Simulation summary

A15 V3Ge, Ru substituting for Ge (Ru_Ge), sublattice concentration 1/8 by PET-OMAD-S (machine-learned potential) => substitution energy 0.51 eV
SrZn2Al5 (Immm), Tl substituting for Al (Tl_Al) (7-fold site), sublattice concentration 1/20 by TM (remark: doubtful: it includes the strain energy of another functional's geometry) => substitution energy 0.59 eV
InGa3Se3S, Zn substituting for Ga (Zn_Ga) (next to 1 In, 1 S and 2 Se) in a sheet, sublattice concentration 1/12 by r2SCAN+rVV10 (remark: doubtful: it includes the strain energy of another functional's geometry) => substitution energy 0.75 eV
In7AlAs5Sb3 (Pm), Ge substituting for Sb (Ge_Sb) (site 1 of 3), sublattice concentration 1/6 by PET-MAD-S 1.6 (machine-learned potential) => substitution energy 0.93 eV
MgTaNi2 (P4/mmm), Nb substituting for Ta (Nb_Ta), sublattice concentration 1/8 by HSE06 (remark: doubtful: it includes the strain energy of another functional's geometry) => substitution energy 0.26 eV
Au (Im-3m), Zr substituting for Au, 1 in 32 by PBEsol (remark: doubtful) => substitution energy -1.90 eV
ZrRuNiIn (F-43m), Hf substituting for Zr (Hf_Zr), sublattice concentration 1/8 by r2SCAN => substitution energy -0.05 eV
RbTlS (P3m1), Te substituting for S (Te_S), sublattice concentration 1/9 by PET-OMat-S+D3(BJ) (machine-learned potential) => substitution energy 0.36 eV
TiRhCoIn (I-4m2), Ni substituting for Co (Ni_Co), sublattice concentration 1/8 by PET-OMat-S (machine-learned potential) => substitution energy -0.09 eV
MnFe2Co2Ni7 (P4/mmm), Pt substituting for Co (Pt_Co), sublattice concentration 1/8 by r2SCAN (remark: doubtful: it includes the strain energy of another functional's geometry) => substitution energy -0.57 eV
HgPo (P3121), Al substituting for Hg (Al_Hg), sublattice concentration 1/12 by optPBE-vdW (remark: doubtful: it includes the strain energy of another functional's geometry) => substitution energy -0.26 eV
Ta6AlGe (Pm-3), As substituting for Ge (As_Ge), sublattice concentration 1/4 by r2SCAN+SOC => substitution energy -0.21 eV
Ge7SSe3Te3 (Cm), Al substituting for Ge (site 2 of 7), 1 in 28 by r2SCAN => substitution energy -0.21 eV
In7GaAs8 (I-4m2), Te substituting for As (Te_As) (next to 4 In), sublattice concentration 1/16 by MS1 (remark: doubtful: it includes the strain energy of another functional's geometry) => substitution energy 0.42 eV
Ti6RuAlC4 (P-6m2), Sn substituting for Al (Sn_Al), sublattice concentration 1/4 by PBEsol => substitution energy -0.56 eV
Ti3Pt2Zn (Pmma), Hf substituting for Ti (Hf_Ti) (next to 4 Pt, 4 Ti and 4 Zn), sublattice concentration 1/12 by HSE06 (remark: doubtful) => substitution energy 0.21 eV